First-principles data

When hexagonal ScMn$_{6}$Si$_{6}$ (No. 191) is calculated with r2SCAN, the heat of formation is -0.42 eV atom⁻¹.
We ran r2SCAN+rVV10 on BeFeF4 (Cmcm) and found that its heat of formation is -2.93 eV atom⁻¹.
We ran r2SCAN on rhombohedral ScNb$_{2}$N$_{3}$ (No. 166) and found that its heat of formation is -1.68 eV atom⁻¹.
We ran r2SCAN+rVV10 on rhombohedral CsRbSn$_{2}$O$_{3}$ (No. 166) and found that its heat of formation is -1.62 eV atom⁻¹.
When hexagonal VSe (No. 194) is calculated with r2SCAN, the heat of formation is -1.06 eV atom⁻¹.
When tetragonal CeZr$_{7}$O$_{16}$ (No. 119) is calculated with r2SCAN, the heat of formation is -3.70 eV atom⁻¹.
When trigonal LaZnGa$_{2}$AlP$_{4}$O (No. 156) is calculated with PBEsol, the heat of formation is -1.03 eV atom⁻¹.
We ran r2SCAN on orthorhombic Rb$_{3}$Ba$_{4}$AgHf$_{2}$Zr$_{2}$Nb$_{4}$O$_{24}$ (No. 35) and found that its heat of formation is -3.10 eV atom⁻¹.
We ran r2SCAN+rVV10 on orthorhombic BaGe$_{2}$PN$_{5}$ (No. 33) and found that its heat of formation is -0.69 eV atom⁻¹.
We ran r2SCAN on cubic LiScPtSi (No. 216) and found that its heat of formation is -0.98 eV atom⁻¹.
We ran r2SCAN+U on monoclinic SrHfV$_{2}$O$_{8}$ (No. 15) and found that its heat of formation is -3.01 eV atom⁻¹.
We ran r2SCAN on ZnGa3 (P42/mnm) and found that its heat of formation is 0.20 eV atom⁻¹.